Simulation summary

formula & symmetry & system & functional & coefficient of linear thermal expansion (CLTE) at 300 K from MD simulations using a universal machine-learning potential [×10⁻⁶ K⁻¹] \\
\hline
Ge$_{2}$MgOs & Cmcm & temperature: 1200 & PET-MAD, by classical dynamics at 300 K & 17.2 \\